CH3CCH* dissociation to CH3CC* + H* on Si-terminated PtSi(011) (cell axes ordered b < a < c)
functional: r2SCAN+rVV10//rev-vdW-DF2
remark: not checked against measurements
reaction energy at infinite separation of the adsorbed species: 0.44 eV

D022 Al3Ti (I4/mmm), (101) top surface, current along [010], single crystal with fully diffuse surfaces, D022 structure
functional: r2SCAN + a Boltzmann size-effect model
remark: not checked against measurements; its bulk resistivity comes from a calculation that missed its lab check
ρ(295 K) of a square wire, w = h = 5 nm: 41.1 μΩ·cm
ρ(295 K) of a square wire, w = h = 10 nm: 25.3 μΩ·cm
ρ(295 K) of a square wire, w = h = 20 nm: 17.1 μΩ·cm

freestanding ZrO2 membrane with (001) faces and 2 cation layers, derived from the polar oIII polymorph (Pca2_1), [001] polar axis, 1×2 in-plane cell, O²⁻ excess on the positive side and deficit on the negative side of 1 each per 53 Å² cell, sides defined by the as-cut polarization
functional: r2SCAN on r2SCAN+rVV10 geometries
remark: not checked against measurements; the film left that phase as it relaxed, and what it became depends on the search
slab energy in excess of the bulk crystal divided by the total area of both surfaces: 1.371 J m⁻²
relative energy ΔE referenced to monoclinic P21/c bulk: 1191.9 meV per cation
vacuum level (VL) offset of the +P face with respect to the −P face: 0.28 eV

copper on Si sites in the tetragonal MoSi2(110) / Ti-terminated TiN(111) coincidence interface, on the most open Si position, 1 solute per 0.71 nm², 4:9 surface-cell ratio, 0.1° in-plane rotation, TiN under 0.9% and 0.6% strain
functional: r²SCAN
remark: not checked against measurements; an idealized interface, with no sites tried inside the TiN
ΔE_seg from a substitutional site in bulk MoSi2 (negative = attractive): -0.47 eV